Q: What does r²SCAN give for a dilute Mg solute on Zr's site in rock-salt ZrN (Fm-3m)?
A: The dissolution enthalpy under solute-saturated conditions is 0.20 eV, the misfit volume ΔV is -2.7 Å³ per solute atom and the vacancy–solute binding energy at the most strongly binding neighbor site is -0.10 eV.

Task: estimate the r²SCAN result for Pt at infinite dilution in D022 Al$_3$Ti (I4/mmm, no. 139) (remark: it replaces Ti).
Answer: dissolution enthalpy under solute-saturated conditions 1.11 eV and misfit volume ΔV -2.8 Å³ per solute atom